Simulation summary

## rhombohedral Ga₃ZnZr₂ in R3̄m, Y incorporated on the Zr sublattice (Y_{Zr}), 1 in 8
HSE06 hybrid DFT results
substitution energy: 0.15 eV

## MgAu2Bi in P4/mmm, (110) surface, 9.7 Å film
HSE06 hybrid DFT results
density of states within about 0.2 eV of the Fermi level: 0.267 states/eV per atom

## monoclinic Co₂Ni₄Pt₃ in C2/m
PET-OMat-S (machine-learned potential) results
bulk modulus: 193 GPa

## (111)-oriented cubic In₃Sn surface in Pm3̄m, 8.1 Å film
LDA (VWN) results
remark: doubtful: it includes the strain energy of another functional's geometry
surface energy: 0.47 J/m²

## ilmenite-type lithium niobate in R3̄, Sn incorporated on the Nb sublattice (Sn_{Nb}), 1 in 8
r²SCAN+D3(BJ)-ATM results
net spin moment of the cell: 1 μB
largest spin moment on one atom: 0.221 μB

## hexagonal HfNiP in P6̄m2, Fe incorporated on the Ni sublattice (Fe_{Ni}), 1 in 12
DFT (PBEsol) results
density of states within about 0.4 eV of the Fermi level: 0.494 states/eV per atom

## triclinic CdPbSeTe in P1, Al incorporated on the Pb sublattice (Al_{Pb}) (next to 3 Se), 1 in 9
HSE06 hybrid DFT results
remark: doubtful: it includes the strain energy of another functional's geometry
substitution energy: -0.05 eV

## (112̄0)-oriented rhombohedral AsCuSSi surface in R3m, 3.8 Å film
DFT-LDA results
electron affinity: 4.28 eV

## orthorhombic CHf₂NZr₂ in Cmmm, O incorporated on the N sublattice (O_{N}), 1 in 4
HSE06 hybrid DFT results
substitution energy: -1.63 eV

## monoclinic HfPtS₃Se in Pm
GLLB-SC results
hole mass (harmonic mean over directions): 0.920 m_e

## (010)-oriented monoclinic MoN₂WZr surface in Cc, 10.4 Å film
TM results
density of states within about 0.2 eV of the Fermi level: 0.461 states/eV per atom

## monoclinic Bi₂MnSr in C2, neutral vacant Mn site (Va_{Mn}) (site 1 of 2), 32-atom cell, from the pure elements
DFT (PBEsol) results
remark: doubtful
formation energy: -0.18 eV

## Bi₂HgSn, (112̄0) thin film, about 9 Å thick ({110} on the underlying cubic axes), with Cd for the outermost Hg
HISS results
work function: 4.44 eV

## orthorhombic BiCu₂K₄Sb in Amm2
mBJ results
hole mass (harmonic mean over directions): 0.810 m_e

## spinel GeCu2O4 in I41/amd, Al substituting for Cu, 1 in 8
revPBE0 results
remark: doubtful: the cell isn't fully relaxed
computed widest gap near the Fermi level: 2.499 eV
computed gap between filled and empty levels: 0.000 eV
net spin moment of the cell: 0.250 μB
largest spin moment on one atom: 0.773 μB

## (112̄0)-oriented rhombohedral FeLaSi₂ surface in R3̄m, 3.9 Å film
v2-sregTM results
magnetic moment: 0.65 μB per atom

## Ti3AsSe3 in P63/m, (0001) surface, 8.8 Å film
DFT-LDA results
work function: 4.73 eV

## tetragonal Al₅CoNb in P4/mmm, neutral vacant Co site (Va_{Co}), 28-atom cell, from the pure elements
HSE06 hybrid DFT results
remark: doubtful: it includes the strain energy of another functional's geometry
formation energy: 1.63 eV

## monoclinic CsRbS₄Sn₂Sr in Cm
PET-OMAD-S (machine-learned potential) results
formation energy: -1.13 eV per atom

## orthorhombic Co₃Mn₂Si in Cmmm, Ga incorporated on the Si sublattice (Ga_{Si}), 1 in 6
r2SCAN meta-GGA results
density of states within about 0.4 eV of the Fermi level: 0.643 states/eV per atom
spin polarisation near the Fermi level: 38.53 %
net spin moment of the cell: 54.38 μB
largest spin moment on one atom: 3.330 μB

## Mg3Cd2HgTe6 in Cm, neutral Hg-on-Te antisite (site 5 of 6), 36-atom cell
HSE06 hybrid DFT results
computed widest gap near the Fermi level: 1.535 eV
computed gap between filled and empty levels: 1.535 eV

## SrCuS2 in Cmcm, (001) surface, 9.0 Å film
DFT (PBEsol) results
electron affinity: 3.93 eV

## ScIn2Se4 in R-3m, sheet, 2 layers
DFT-LDA results
cleavage energy: 0.32 J/m²

## orthorhombic N₂OZr₆ in Pnnm, neutral interstitial B atom (Bᵢ), 36-atom cell
r²SCAN+D3(BJ)-ATM results
density of states within about 0.4 eV of the Fermi level: 0.573 states/eV per atom